Simulation summary

Compound	Space group	Case	Theory	Density of states within about 0.2 eV of the Fermi level [states/eV per atom]
ZrNbN	P4/nmm	(100) face, 6.6-Å-thick slab	HSE	0.474